Computed values

[PBEsol on HSE06 geometries] monoclinic HfO2 (P21/c), Ca on Hf's site next to interstitial Cu, charge +2, spin 1/2, about C1 symmetry, nucleus: O with 3 Hf at 2.02 to 2.11 Å, 4.91 Å from the atom with the most spin: isotropic ¹⁷O hyperfine constant A_iso = -2.79 MHz, ¹⁷O anisotropic HFCC A_aniso (A∥ = A_iso + 2A_aniso) = -6.72 MHz, nuclear quadrupole coupling constant of ¹⁷O = 0.72 MHz, local spin population from Voronoi analysis = 0.042 electrons
[LAK on r²SCAN geometries] amorphous In-Ga oxide (In:Ga = 1:5), O atom (bonded to 3 Ga; 3.16 Å from the defect) at an O vacancy holding one H (charge +1; as H on metal; the missing O was bonded to 4 Ga; nearest metals Ga at 1.9 Å, Ga at 2.2 Å, Ga at 2.3 Å, Ga at 2.5 Å and Ga at 3.3 Å) (remark: such values missed their lab check; a learned potential made the glass): ¹⁷O quadrupolar coupling constant C_Q = 4.05 MHz
[DFT-PBEsol] rock-salt tantalum carbide, tantalum-vacancy-assisted migration of tantalum-site zirconium, path: the lowest for long-range travel (remark: a rival form or path lies close; not checked against measurements): migration energy Em at ΔV/V0 = -1.5% (hydrostatic) = 5.862 eV, migration energy Em at ΔV/V0 = +1.5% (hydrostatic) = 5.395 eV, Em at -2% biaxial (001) in-plane strain, most favourable orientation = 5.803 eV, Em at +2% biaxial (001) in-plane strain, most favourable orientation = 4.694 eV, Em under [100] uniaxial stress at -1% strain (most favourable orientation) = 5.541 eV, Em under [100] uniaxial stress at +1% strain (most favourable orientation) = 5.421 eV
[r²SCAN + transition-state theory with a kT/h prefactor] O vacancy in the near-interface region of SiO2 on polar-face 4H-SiC, 3.1 Å into the amorphous SiO2 from interface 1, the Si face, (0001), of 4H-SiC against SiO2, total charge 0, reaction: Si-Si + a free H atom → Si• + H-Si, or a bridge of H (remark: one path at one site in one model; the reactants have a lower arrangement; not checked against measurements): log₁₀ of the forward reaction rate (s⁻¹) including zero-point energy at 125 °C = 3.1, log₁₀ of the forward reaction rate (s⁻¹) including zero-point energy at 400 °C = 7.3
[DFT-r2SCAN] purple plague (AuAl2) (#225), indium diffusion by exchange with a vacancy, Al-site substitutional–vacancy pair, vacancy also on the Al site (remark: this method missed its lab check): activation energy of diffusion at a fixed vacancy concentration = 0.91 eV
[DFT-HSE06] a Ge dangling bond (backed by three Ge) with added SH near the interface of Al2O3 on Ge(001), 0.5 Å into the Ge from interface 2, the lower (001) face of Ge against Al2O3 (remark: one site in one model): net magnetic moment (spin only) in charge state 0 = 0.00 Bohr magnetons
[DFT-r2SCAN] amorphous mixed oxide of indium, gallium and zinc in the atomic proportions 1:3:2, O atom (bonded to 1 In, 1 Ga and 1 Zn; 2.96 Å from the defect) at an O vacancy (charge 0; the missing O was bonded to 1 In and 2 Zn; nearest metals Zn at 1.8 Å, In at 1.8 Å, Zn at 1.8 Å, In at 3.4 Å and In at 3.4 Å) (remark: not checked against measurements; a learned potential made the glass; with the core hole its sign may differ): ΔEB(O 1s, initial state) with respect to the pristine-film O average = -0.21 eV, O 1s binding energy shift in the initial-state approximation, relative to the same atom without the defect = 0.11 eV
[DFT-PBEsol] wurtzite BeO with Zn on 25% of the cation sites, stress-free, one quasi-random Be36Zn12O48 cell (remark: not checked against measurements): static dielectric constant perpendicular to c at fixed strain = 8.00, ε33^S (static) = 8.90, ε∞ perpendicular to c = 3.47, εzz^∞ (z ∥ c) = 3.56
[DFT-HSE06] O_i near the a-Al2O3/a-SiO2 interface, host a-Al2O3, depth from interface 2: 0.9 Å, bonded neighbors: 4 Al at q = +2, 4 Al at q = -2 (remark: one site in one model; a metastable level; the defect moves or rebonds away from this site; a charge may be bound only by the small cell; this method missed its lab check): (-1/-2) charge transition level above the VBM of amorphous SiO2 = 1.63 eV, separation between the amorphous SiO2 conduction-band edge and the -1/-2 trap level, EC − Et = 5.84 eV
[r²SCAN+rVV10] alpha-cristobalite SiO2 (101) surface carrying 4.9 × 10¹⁴ single silanols/cm², loss peak (mostly the O-H stretch of hydrogen-bonded OH bonded to Si) in the infrared difference spectrum (after less before, reacting groups only, field normal to the surface, 20 cm-1 line width) of the step O-MoCl4* + N2H4 → O-MoCl3(NHNH2)* + HCl (earlier: MoCl5 binds at O-H and loses Cl as HCl), 1.6 nm² surface cell (remark: not checked against measurements; the product may have lower forms): lost infrared intensity, normalised to one cell and quoted for a single line of matching height = 70 km/mol
[ωB97M-V/SMD//B3LYP-D4] HF2⁻ attack on a SiF3-OSiH3 cluster representing SiO2 with Si–O bond rupture in aqueous medium, 2 extra explicit H2O, [etchant] = 1 M, associative pathway (remark: this method missed its lab check; no saddle was found, so a constrained structure stands in for it): relative Gibbs energy of TS1 (Si-F formation, 25 °C, separated reactants taken as zero) = 26.2 kJ/mol
[PBE0-D3(BJ) on r²SCAN+rVV10 geometries] vitreous La2Si2O7, reaction La-O + H2 → La-H + H-O of one molecule with one La-O bond, lowest of all such bonds tested (remark: barely checked against measurements; a learned potential made the glass; probably about 0.2 eV too low, to judge by coupled cluster on molecules; the search is unsure in glasses with a metal; the attacked bond doesn't fully break): barrier height ΔE‡ relative to the infinitely separated molecule and glass = 0.33 eV